Task: estimate the r2SCAN+rVV10 result for PbY2Si2Se8 in Cc.
Answer: enthalpy of formation -1.18 eV per atom